DFT results

1. In5AgSe8 (#111), hole-type charge carriers: r²SCAN + SOC (remark: The undoped crystal's own electrons and holes change the coefficient by 10 μV/K or more up to 10¹⁸ per cm³ at 600 K and up to 10¹⁹ at 900 K, and the second set's often at heavier doping and lower temperature too. Those values, of which some even have their sign reversed, hang on the gap, and on giving electrons and holes the same relaxation time. r2SCAN usually makes a gap too narrow. HSE06 gives these bands a gap of 1.19 eV) highest power factor over relaxation time (300 K) 24 ×10¹⁰ W/(m K² s), highest power factor over relaxation time (600 K) 38 ×10¹⁰ W/(m K² s), highest power factor over relaxation time (900 K) 43 ×10¹⁰ W/(m K² s)
2. ZrCu2Sr2S5 (#12): r2SCAN meta-GGA electronic permittivity 7.83, ionic permittivity 17.7, refractive index 2.80, birefringence 0.450, reflectance below the gap 0.224, electronic polarisability 34.3 Å³ per formula unit